Calculated properties

With PBEsol+D3(BJ), we obtain for Mg2Cd8S6Te3Se [Pm] (remark: doubtful: it includes the strain energy of another functional's geometry) an energy of mixing from MgCd4S3Se2 and MgCd4S3Te2 in the R3m structure of 5.666 meV/atom.